{"formula": "ZrO₂ (zirconium dioxide)", "case": "(100)-oriented slab, around 10 Å in thickness", "xc": "GGA-PBE", "electron affinity [eV]": 3.7}